We ran r2SCAN+rVV10 on Y6C3N2 (C2/m) and found that its largest atomic magnetic moment is 0.07 Bohr magnetons, its saturation magnetization is 0.01 T and its modulus of the electron spin polarization P(EF) is 60 %.

When V2FeRuAs2 (vanadium iron ruthenium arsenide) (P21/m) is calculated with r2SCAN, the ρ is 8.02 g/cm3, the energy relative to competing phases is 92 meV/atom, the cohesive energy per atom is 4.70 eV per atom and the N(EF) is 0.60 per eV per atom.

We ran r2SCAN+rVV10 on NiSnSb2S6 (P21/c) and found that its ρ is 4.75 g/cm3, its energy relative to competing phases is 6 meV/atom and its cohesive energy per atom is 3.66 eV per atom.

We ran r2SCAN+U+rVV10 on Ba2Pb2NiFe2O8 (I4/mmm) and found that its modulus of elasticity in shear is 37 GPa and its Young's modulus is 91 GPa.

When Mg2SiO4 (magnesium orthosilicate) (P-3m1) is calculated with the RPA on two polymorphs, the RPA correction to the energy relative to the starting structure is 0.0 meV/atom, the RPA energy relative to the starting structure is 0.0 meV/atom and the RPA lowering of the energy relative to the starting structure is 0.0 meV/atom.

When the (101) facet of V-Co compound VCo4 (I4/m) is calculated with r2SCAN, the E_surf is 2.80 J m-2.

We ran HSE06 on AgGaS2 (silver gallium sulfide) (Fd-3m) and found that its calculated band-gap energy is 0.57 eV. Measurements on AgGaS2 (I-42d) find a band gap of 2.56 eV.

When LiAl(CO3)2·10H2O (P-1) is calculated with HSE06, the calculated band-gap energy is 6.94 eV.

We ran r2SCAN on the (310) Ba(O2)3 surface (C2/c) and found that its E_surf is 0.15 J m-2.

We ran r2SCAN on Cs9(CN)2Cl7 (P31m) and found that its formation energy is -1.68 eV per atom.

When NaFeO3 (C2/m) is calculated with r2SCAN, the largest atomic magnetic moment is 2.31 Bohr magnetons, the saturation magnetization is 0.00 T and the ferromagnetic stabilization energy relative to the lowest competing magnetic order is -90 meV per magnetic atom.

We ran r2SCAN+D4 on the (14-50) facet of S (sulfur) (R-3) and found that its E_surf is 0.12 J m-2.

We ran r2SCAN on Ca2LaGaS5 (calcium lanthanum gallium sulfide) (P4/mmm) and found that its average volume per atom is 23.2 Å³/atom.

When W2RuC (tungsten ruthenium carbide) (P-3m1) is calculated with r2SCAN, the ρ is 15.67 g/cm3, the energy relative to competing phases is 142 meV/atom, the cohesive energy per atom is 7.43 eV per atom and the N(EF) is 0.49 per eV per atom.

When the (101) surface of needle-like SrHfSe3 (Pnma) is calculated with r2SCAN+rVV10, the E_surf is 0.73 J m-2.

We ran r2SCAN+U on Sr3MnAsF5 (P63mc) and found that its incompressibility is 64 GPa.

When Ba2Sb (barium antimonide) (I4/mmm) is calculated with r2SCAN+rVV10 (remark: the magnetic order is undecided), the largest atomic magnetic moment is 0.06 Bohr magnetons, the saturation magnetization is 0.03 T and the modulus of the electron spin polarization P(EF) is 32 %.

When Rh2Te6O15 (R-3) is calculated with HSE06+D3, the average volume per atom is 13.5 Å³/atom.

We ran r2SCAN+rVV10 on Mn3RuGaSb5 (manganese ruthenium gallium antimonide) (P3m1) and found that its net magnetization is 0.75 μB per atom.

We ran r2SCAN+rVV10 on the Lu-V-Bi compound LuVBi2 (P4/nmm) and found that its average volume per atom is 29.2 Å³/atom.

We ran r2SCAN+rVV10 on Sr2HgPb (Fm-3m) and found that its ρ is 7.46 g/cm3 and its cohesive energy per atom is 2.66 eV per atom.

When Pd2O(SO4) (P-1) is calculated with r2SCAN+rVV10, the average volume per atom is 12.1 Å³/atom.

When CaMgMnN2 (calcium magnesium manganese nitride) (P-3m1) is calculated with HSE06, the formation energy is -0.71 eV per atom.

When the (0001) AlSiCN surface (P3m1) is calculated with r2SCAN (remark: may be polar), the E_surf is 3.62 J m-2.